Calculated properties

With DFT-r2SCAN, we obtain for the Ca1 Mg1 Sc2 Zn4(10-10) surface (R-3m) (5.4 Å thin film) a surface formation energy of 1.00 J/m².